Calculated properties

[rev-vdW-DF2//r2SCAN+rVV10] otherwise chlorine-covered silicon (001)-(2×1) surface, reaction Si2H6(g) → Si2H5* + H* (dissociative adsorption) at the two atoms of one dimer (bare Si and bare Si), 2.36 nm² surface cell (remark: not checked against measurements): ΔE_ads before reaction (negative if bound) = -0.69 eV, reaction energy relative to the separated reactants = -2.25 eV
[r2SCAN+rVV10] hydroxylated α-cristobalite SiO2(101) with 4.9 single silanols per nm², reaction Ga-O-H* + HfCl4 → Ga-O-HfCl3* + HCl (next cycle's ligand exchange; following O-H* + GaMe3 → O-GaMe2* + CH4 and then O-GaMe2* + H2O → O-GaMe(OH)* + CH4 and then O-GaMe(OH)* + H2O → O-Ga(OH)2* + CH4; the grafted Ga is bonded to one O and one OH of the surface), 1.63 nm² surface cell (remark: not checked against measurements): ΔE_ads before reaction (negative if bound) = -1.78 eV, energy of reaction between isolated reactants and isolated products = -0.41 eV, best-site reaction energy including product desorption, from separated reactants to separated products (best of the sites found) = -0.47 eV, pre-desorption reaction energy, from separated reactants to adsorbed products = -0.75 eV, desorption energy of the gaseous product = 0.33 eV